Computed values

[DFT-r2SCAN] low-density amorphous structure of InGaZnO4 at 5.53 grams per cubic centimetre, Zn atom (bonded to 4 O; 3.84 Å from the defect) at an O vacancy holding one H (charge +1; as H on metal; the missing O was bonded to 2 In and 1 Ga; nearest metals In at 2.1 Å, In at 2.2 Å, Ga at 2.9 Å, Zn at 3.8 Å and Zn at 4.1 Å) (remark: not checked against measurements; a learned potential made the glass; without the cell's charged background, about 0.2 eV higher per unit of positive charge; with the core hole its sign may differ): initial-state contribution to the Zn 1s binding energy shift from the average over Zn atoms in the defect-free film = -0.33 eV, initial-state Zn 1s core-level shift (CLS) from the same atom's binding energy in the pristine structure = -0.01 eV